DFT results

Calculations on Ge3Te2Se(10-10) surface (space group P-3m1) with r2SCAN+rVV10 yield a surface energy of 0.40 J m⁻².